ScAl7N8 (space group Cm), Be on Sc's site, an ordered alloy
functional: r2SCAN with HSE06 band edges + a polaron self-interaction correction
remark: this method missed its lab check on levels
ZPL energy for electron capture by the 0 charge state: 3.82 eV
Franck-Condon shift dFC for capture of an electron by a center of charge 0: 1.05 eV
average phonon energy ⟨ħω⟩ for electron trapping at a defect of charge 0: 64 meV
lower bound on the Huang–Rhys factor S for electron capture in charge state 0: 16.4
classical barrier for electron capture by multiphonon emission at a center of charge 0: 1.83 eV
luminescence band width at 300 K for capture of an electron by the defect with charge 0: 0.66 eV

germanium (Ge), I at a substitutional site (IGe)
functional: HSE06
remark: an unsure finite-size correction; a charge may not be stable; this method missed its lab check on levels
ZPL energy for electron capture by the +2 charge state: 0.48 eV
Franck-Condon shift dFC for capture of an electron by a center of charge +2: 0.06 eV
vertical emission energy for radiative electron capture by the +2 state: 0.42 eV
luminescence band width at 300 K for capture of an electron by the defect with charge +2: 0.13 eV

α-AlF3 (space group R-3c), As on Al's site
functional: DD-RSH-CAM
zero-phonon transition energy for hole capture by the q = -1 defect: 11.93 eV
reorganisation energy λ for hole capture by a centre of charge -1: 2.78 eV
mean energy of the phonons coupled to hole capture by a centre of charge -1: 55 meV
lower bound on the Huang–Rhys factor S for hole capture in charge state -1: 50.7
ΔEb (classical, nonradiative hole capture, q = -1): 7.53 eV
luminescence peak if a centre of charge -1 captures a hole radiatively: 9.15 eV

β-silicon nitride (space group P63/m, no. 176), Ag at an interstitial site (Ag_i)
functional: r2SCAN with HSE06 band edges
remark: a lower state may be missing; a charge may not be stable
zero-phonon transition energy for hole capture by the q = 0 defect: 4.46 eV
reorganisation energy λ for hole capture by a centre of charge 0: 0.87 eV
mean energy of the phonons coupled to hole capture by a centre of charge 0: 78 meV
lower bound on the Huang–Rhys factor S for hole capture in charge state 0: 11.3
ΔEb (classical, nonradiative hole capture, q = 0): 3.68 eV
emission FWHM at 300 K for hole capture in charge state 0: 0.64 eV

low quartz (silica), Na at an interstitial site (Na_i)
functional: DD-RSH-CAM
remark: a lower state may be missing; this method missed its lab check on levels
zero-phonon transition energy for hole capture by the q = 0 defect: 9.96 eV
reorganisation energy λ for hole capture by a centre of charge 0: 3.14 eV
mean energy of the phonons coupled to hole capture by a centre of charge 0: 73 meV
lower bound on the Huang–Rhys factor S for hole capture in charge state 0: 43.0
ΔEb (classical, nonradiative hole capture, q = 0): 3.70 eV
luminescence peak if a centre of charge 0 captures a hole radiatively: 6.82 eV

zinc telluride (ZnTe), W at an interstitial site (W_i)
functional: r2SCAN+rVV10 with HSE06 band edges
remark: a lower state may be missing
zero-phonon transition energy for hole capture by the q = 0 defect: 1.37 eV
reorganisation energy λ for hole capture by a centre of charge 0: 0.20 eV
mean energy of the phonons coupled to hole capture by a centre of charge 0: 17 meV
lower bound on the Huang–Rhys factor S for hole capture in charge state 0: 12.2
ΔEb (classical, nonradiative hole capture, q = 0): 1.65 eV
emission FWHM at 300 K for hole capture in charge state 0: 0.25 eV

cristobalite-like germanium diselenide (space group I-42d, no. 122), substitutional Sb impurity at the Se site (SbSe)
functional: HSE06
remark: not checked against measurements
zero-phonon transition energy for hole capture by the q = -1 defect: 1.68 eV
reorganisation energy λ for hole capture by a centre of charge -1: 0.24 eV
mean energy of the phonons coupled to hole capture by a centre of charge -1: 25 meV
lower bound on the Huang–Rhys factor S for hole capture in charge state -1: 9.6
ΔEb (classical, nonradiative hole capture, q = -1): 2.22 eV
luminescence peak if a centre of charge -1 captures a hole radiatively: 1.45 eV

calcium fluoride (CaF2) (space group Fm-3m, no. 225), substitutional Zn impurity at the Ca site (ZnCa)
functional: r2SCAN with HSE06 band edges
zero-phonon transition energy for hole capture by the q = -2 defect: 7.61 eV
reorganisation energy λ for hole capture by a centre of charge -2: 1.88 eV
mean energy of the phonons coupled to hole capture by a centre of charge -2: 34 meV
lower bound on the Huang–Rhys factor S for hole capture in charge state -2: 56.1
ΔEb (classical, nonradiative hole capture, q = -2): 4.37 eV
emission FWHM at 300 K for hole capture in charge state -2: 0.78 eV